Re migration along the fcc Rh Σ11 (113)[1-10] symmetric tilt GB by DFT-PBEsol (remark: the same calculation in r2SCAN missed its lab check) → substitutional Re energy relative to the most stable Re site there 0.00 eV, energy of substitutional Re paired with an Rh-site vacancy, relative to the lowest-energy Re state there 1.71 eV